First-principles data

Formula, Symmetry, System, Method, Remark, ⁶⁹Ga isotropic hyperfine coupling [MHz], Axial hyperfine coupling constant b of ⁶⁹Ga (with A∥ = a + 2b) [MHz]
wurtzite GaN, P63mc, "Sc on Ga's site next to interstitial N, charge 0, spin 1/2, about C1 symmetry, nucleus: Ga with 4 N at 1.93 to 1.96 Å, 4.48 Å from the atom with the most spin", PBEsol on HSE06 geometries, the isotropic part lacks core polarization, 13.7, 1.98
beta-Ga2O3, -, "Ga-site K, charge +1, spin 3/2, on the Ga site with 4 O at a mean 1.84 Å, about C1 symmetry, nucleus: Ga with 6 O at 1.88 to 2.11 Å, 5.07 Å from the atom with the most spin", DD-PBE0 on HSE06 geometries, "a lower, rearranged state exists; the isotropic part lacks core polarization", -32.9, -0.61